- one adsorbed Ge atom on an Al(100) substrate: transition-state theory on r2SCAN+rVV10 (remark: this method missed its lab check on barriers; the prefactor is assumed, and may be tenfold off) rate per path of the adatom exchange mechanism with a surface-layer atom at 25 °C 0.023 s⁻¹, rate per path of the adatom exchange mechanism with a surface-layer atom at 100 °C 16 s⁻¹, rate per path of the adatom exchange mechanism with a surface-layer atom at 250 °C 27000 s⁻¹, rate per path of the adatom exchange mechanism with a surface-layer atom at 400 °C 1.6e+06 s⁻¹
- one adsorbed Mn atom on an Ir(110) substrate: transition-state theory on RPBE with PBEsol's prefactor (remark: the same calculation in r2SCAN+rVV10 missed its lab check on barriers; the prefactor is assumed, and may be tenfold off) rate per path of the adatom exchange mechanism with a surface-layer atom at 25 °C 6.5e-06 s⁻¹, rate per path of the adatom exchange mechanism with a surface-layer atom at 100 °C 0.023 s⁻¹, rate per path of the adatom exchange mechanism with a surface-layer atom at 250 °C 240 s⁻¹, rate per path of the adatom exchange mechanism with a surface-layer atom at 400 °C 42000 s⁻¹
- vanadium adatom on rhodium (110): transition-state theory on PBEsol (remark: the same calculation in r2SCAN+rVV10 missed its lab check on barriers; the adatom is metastable, as it's lower once it enters or rearranges the surface; a lower route may have been missed; functionals disagree on its spin; the prefactor is assumed, and may be tenfold off) rate per path of the adatom exchange mechanism with a surface-layer atom at 25 °C 9.3e+06 s⁻¹, rate per path of the adatom exchange mechanism with a surface-layer atom at 100 °C 1e+08 s⁻¹, rate per path of the adatom exchange mechanism with a surface-layer atom at 250 °C 1.6e+09 s⁻¹, rate per path of the adatom exchange mechanism with a surface-layer atom at 400 °C 7.4e+09 s⁻¹
- one adsorbed Ti atom on an W(211) substrate: transition-state theory on r2SCAN+rVV10 with PBEsol's prefactor (remark: this method missed its lab check on barriers; the program warned about an electronic state; the slab's magnetism may be an artefact; the prefactor is assumed, and may be tenfold off) rate per path of the adatom exchange mechanism with a surface-layer atom at 25 °C 3.4e-26 s⁻¹, rate per path of the adatom exchange mechanism with a surface-layer atom at 100 °C 1.5e-18 s⁻¹, rate per path of the adatom exchange mechanism with a surface-layer atom at 250 °C 7.8e-10 s⁻¹, rate per path of the adatom exchange mechanism with a surface-layer atom at 400 °C 5.3e-05 s⁻¹